Compound & Space group & Functional & Result & experiment \\
\hline
FeVF6 & Fm-3m & r2SCAN+U & largest atomic moment 4.06 μB; magnetisation 0.30 T; lead of parallel spins over the best other order -34.3 meV per magnetic atom & - \\
MnBr2·2H2O & Immm & r2SCAN+rVV10 & formation energy -1.12 eV per atom & - \\
K2AgAs & Cmcm & r2SCAN & shear modulus 12 GPa; Young's modulus 31 GPa & - \\
MnVO2F4 & P1 & r2SCAN+U & bulk modulus 32 GPa & - \\
Mo(OH)3·H2O & Pc & r2SCAN+U+rVV10 & density 3.38 g/cm³; energy above competing phases 27 meV/atom & - \\
Cs3AuF6 & C2/m & PBEsol & calculated least direct gap 2.53 eV & - \\
Rb2PbSnO3 & R3m & r2SCAN+rVV10 & formation energy -1.51 eV per atom & - \\
Ba3W2O9 & R-3c & r2SCAN & magnetic moment 0.00 μB per atom & - \\
MoMnP & P-62m & r2SCAN & largest atomic moment 2.53 μB & - \\
AuO & P2_1/c & r2SCAN & density 11.99 g/cm³; energy above competing phases 11 meV/atom; cohesive energy 3.24 eV/atom & - \\
SrSm2BeO5 & I4/mcm & PBEsol & energy to lift an f electron into the empty bands, in the Hubbard-I limit 6.5 eV & - \\
cubic Rb3Bi & Fm-3m & r2SCAN+rVV10 & density 4.38 g/cm³; energy above competing phases -97 meV/atom; cohesive energy 1.73 eV/atom & density 4.27 g/cm³ (cubic, X-ray density) \\